DFT results

We ran rev-vdW-DF2 on HF on F-precovered Mo(110) (10.7 F/nm²) (supercell area of 1.12 nm²) (remark: an adsorbed state may be short-lived; the layer has a lower arrangement that the search missed) and found that its closest F(ads)–Mo(surf) contact is 2.28 Å and its F–H bond length in the adsorbate is 1.00 Å.